Simulation summary

L12 ScAl3 (Pm-3m)
functional: TPSS
electronic density of states near the Fermi level (within about 0.2 eV): 0.312 states/eV per atom
avg. Fermi velocity v_F: 7.639 10⁵ m/s